Calculated properties

boundary diffusion of Ta in hcp Ru along the (11-23)[1-100] symmetric tilt boundary
functional: DFT (r2SCAN)
remark: this method missed its lab check; may depend on the cell's width
migration barrier of the Ta interstitial or interstitialcy (along [1-100]): 1.57 eV
migration barrier of the Ta interstitial or interstitialcy (along [11-2-2]): 1.61 eV